{"compound": "TaNiSi (tantalum nickel silicide)", "space_group": "No. 189", "system": "(10-10) slab, thickness t = 15.9 Å", "method": "HSE", "remark": "doubtful: it includes the strain energy of another functional's geometry", "surface energy σ [J m⁻²]": 3.0}
{"compound": "PtGeTe", "space_group": "Pca21", "system": "neutral Te-on-Ge antisite, 24-atom cell, from the pure elements", "method": "r²SCAN", "formation energy [eV]": 1.3}
{"compound": "Rb-K-Bi compound RbK2Bi", "space_group": "No. 187", "system": "Ba_K center (next to 3 Bi and 6 K), sublattice concentration 1/12", "method": "r2SCAN+D3(BJ)", "remark": "doubtful: the moment doesn't fit the electron count, so bands are partly filled on this k-mesh", "net spin magnetisation per cell [Bohr magnetons]": 0.750, "maximum local spin moment [Bohr magnetons]": 0.123}
{"compound": "Br1 Po1 Sc1", "space_group": "No. 59", "system": "neutral Po_Br center, 24-atom cell, chemical potentials of the pure elements", "method": "rVV10", "formation energy [eV]": 2.5}
{"compound": "Pb4SnSTe4", "space_group": "Cm", "system": "Bi substituting for Te (site 4 of 4), 1 in 12", "method": "vdW-DF2", "energy of substitution [eV]": 1.5}
{"compound": "Sr2IrZn", "space_group": "R3m", "system": "(11-20) surface, 10.8 Å film", "method": "GGA-PBEsol", "calculated band-gap energy [eV]": 0.0}
{"compound": "DyAl2Si2 (dysprosium aluminum silicide)", "space_group": "No. 164", "method": "HSE", "remark": "not the ground state", "density of states within about 0.2 eV of the Fermi energy [states/eV per atom]": 0.288, "spin polarisation near the Fermi level [%]": 10.78, "maximum local spin moment [Bohr magnetons]": 5.066}
{"compound": "Ca2Cu4Si3P", "space_group": "P4mm", "method": "r²SCAN", "density of states within about 0.4 eV of the Fermi energy [states/eV per atom]": 0.246}
{"compound": "BaMnN3 (barium manganese nitride)", "space_group": "No. 63", "system": "(100) slab, thickness t = 6.2 Å", "method": "GGA-PBEsol", "remark": "doubtful: the cells may differ in a second way, such as a distortion that only some of them made, so their differences needn't come from the stated change", "surface energy σ [J m⁻²]": 1.3}
{"compound": "VRh", "space_group": "P2/m", "method": "PET-OMat-S (machine-learned potential)", "bulk modulus [GPa]": 219}
{"compound": "Co5Si", "space_group": "P4/mmm", "method": "rVV10", "total magnetic moment per atom [Bohr magnetons per atom]": 1.0}
{"compound": "Fe-Co compound Fe6Co", "space_group": "No. 166", "system": "(0001) slab, thickness t = 17.0 Å", "method": "GGA-PBEsol", "density of states within about 0.2 eV of the Fermi energy [states/eV per atom]": 0.931, "spin polarisation near the Fermi level [%]": 19.66, "maximum local spin moment [Bohr magnetons]": 2.834}